Computed values

SevenNet-0 (machine-learned potential) predicts that stishovite (SiO₂) has an energy difference ΔE with respect to the C2 phase of 160.2 meV per atom.